First-principles data

Task: estimate the r²SCAN result for interstitial O at the asymmetric 35.4° grain boundary (1 -4 1)/(-11 -4 5) (Σ27) in fcc Ir (site ranked 16 of 123 from the most stable by a learned potential, 1.06 solute atoms per nm²) (remark: the solute changed the boundary's structure).
Answer: shortest O–Ir interatomic distance 1.97 angstrom, Bader charge of the O solute -0.90 e and volume of the Voronoi polyhedron around the O solute 12.7 Å3